{"compound": "Li4CrSbO6", "space_group": "C2", "system": "temperature: 300, mass of: Li, mass: 2.0", "method": "Boltzmann equation in r²SCAN+U, with Li's mass set to 2", "average frequency-normalised phonon broadening at 300 K from Boltzmann transport in r2SCAN+U with a modified mass for one element [%]": 4.81, "interband tunnelling share of the lattice thermal conductivity at 300 K (Boltzmann equation, r²SCAN+U, modified mass for one element) [%]": 7.82, "four-phonon scattering fraction for heat-carrying phonons at 300 K (BTE, r2SCAN+U, one element's mass changed) [%]": 16.7, "phonon MFP at 50% κ_L accumulation at 300 K from the r2SCAN+U BTE with the atomic mass of one element modified [nm]": 39.5}